Computed values

formula & system & theory & shortest nonbonded distance from adsorbate Cl to surface H [Å] & largest change in Si-Cl bond length on adsorption [Å] & largest change in Si-H bond length on adsorption [Å] \\
\hline
SiH2Cl2 on the fully C–H terminated 4H-SiC(000-1) surface & molecular adsorption, coverage 1.02 nm⁻² & r2SCAN+rVV10 & 3.00 & 0.002 & 0.000 \\